We ran AM05 on CsCl-type AuLu and found that its DOS near EF (about ±0.2 eV) is 0.477 states/eV per atom, its mean Fermi velocity ⟨vF⟩ is 7.123 10⁵ m/s, its Voigt–Reuss–Hill shear modulus is 47.06 GPa, its VRH Young's modulus is 124.2 GPa, its C11 is 163.4 GPa and its C12 is 90.23 GPa. We ran DFT (PBE) on Na4RuPtSb4 [C2/m] and found that its DOS near EF (about ±0.2 eV) is 0.405 states/eV per atom, its Voigt–Reuss–Hill shear modulus is 13.59 GPa, its VRH Young's modulus is 35.47 GPa, its Poisson's ratio (Voigt–Reuss–Hill average) is 0.305, its longitudinal sound speed in the polycrystalline material is 2.942 km s⁻¹ and its transverse acoustic velocity vT in polycrystalline form is 1.559 km s⁻¹. We ran LAK on Pd3FeMn2 [Pmmm] (remark: not the ground state) and found that its DOS near EF (about ±0.2 eV) is 0.422 states/eV per atom, its spin polarization P close to the Fermi level is -45.09 % and its maximum site-projected spin moment is 4.048 μB. We ran DFT (PBE) on an ultrathin sheet of SnSTe and found that its DOS near EF (about ±0.2 eV) is 0.659 states/eV per atom.